Simulation summary

- Co2Fe3Rh (P4/mmm): PET-OMat-S (machine-learned potential) (remark: without LO-TO splitting) top optical phonon 268 cm⁻¹
- Li4Zn2SiGeS8 (C2): DFT (LDA) (remark: doubtful: it includes the strain energy of another functional's geometry) energy of formation -1.05 eV per atom
- HgS4Zn3 (P3m1): HISS calculated smallest direct gap 2.328 eV
- AgPd2V(110) slab (P4/mmm), 9.8-Å-thick slab: OFR2 calculated band gap 0.00 eV
- MnPSr (P4/nmm): PBEsol+DMFT largest lasting moment of a d shell in the paramagnet 2.046 μB, largest instantaneous moment of a d shell 2.677 μB
- C2Cr3Si2Ti (P3m1), N_C (next to 3 Cr and 3 Ti), on 1 of 8 sublattice sites: DFT-r2SCAN (remark: doubtful) density of states within about 0.4 eV of the Fermi level 0.584 states/eV per atom, spin polarisation near the Fermi level -8.96 %, net spin moment of the cell 8.662 μB, largest spin moment on one atom 1.780 μB
- NbV2Ga2 (P4/mbm), neutral V-on-Nb antisite, 30-atom cell, from the pure elements: DFT-PBEsol defect formation energy 0.42 eV
- BaCs2I4(010) slab (C2/m), 5.1-Å-thick slab: HISS calculated band gap 5.26 eV
- Ga2Hf5Sb (Fmmm), neutral V_Ga, 32-atom supercell: N12 density of states within about 0.4 eV of the Fermi level 1.002 states/eV per atom
- Al2InN3Zr6 (Cmcm): vdW-DF-cx (remark: doubtful: it includes the strain energy of another functional's geometry) energy of mixing from Zr2InN and Zr2AlN in the P63/mmc structure 5.356 meV/atom
- AgAu2Ca3In3(10-10) slab (P-62m), 6.8-Å-thick slab: r2SCAN+SOC calculated band gap 0.00 eV
- MgPt5Pd2 (C2/m), Ag substituting for Pd, 1 in 8: DFT-r2SCAN density of states within about 0.4 eV of the Fermi level 0.867 states/eV per atom
- Ag3Cu7 (P4/mmm): EAM (force field) (remark: doubtful: it relaxed to a cell whose proportions differ from the given one's by over 8%) elastic constant C44 64.05 GPa, Poisson's ratio (Hill average) 0.355, longitudinal speed of sound in a polycrystal 4.519 km/s, transverse speed of sound in a polycrystal 2.143 km/s, elastic Debye temperature 302.1 K
- LaAgSeTe (R-3m): DFT-HSE06 energy of formation -1.40 eV per atom
- FeCo3Pt (P21/m), (010) surface, 3.6 Å film: DFT-PBEsol net moment 1.74 μB per atom
- MgO5SiV (Cc): vdW-DF-cx largest spin moment on one atom 0.947 μB